Computed values

α-zinc phosphide (P4_2/nmc, no. 137) by mTASK → calculated widest gap near the Fermi level 1.132 eV, calculated gap between filled and empty levels 1.132 eV [expt.: band gap 1.5 eV]
GeBrAt (P3m1, no. 156), Te-on-At substitution, 1/9 substitution by rVV10 → calculated widest gap near the Fermi level 1.495 eV, calculated gap between filled and empty levels 0.000 eV
LaAuS2 (Pbcm), Cl substituting for S (5-fold site), 1 in 16 by r2SCAN meta-GGA → calculated widest gap near the Fermi level 1.446 eV, calculated gap between filled and empty levels 0.000 eV
wurtzite ZnO (P63mc), Sc substituting for Zn, 1 in 18 by HSE06 hybrid DFT → calculated widest gap near the Fermi level 2.405 eV, calculated gap between filled and empty levels 0.000 eV [expt.: undoped ZnO (P63mc): band gap 3.2 eV (bulk)]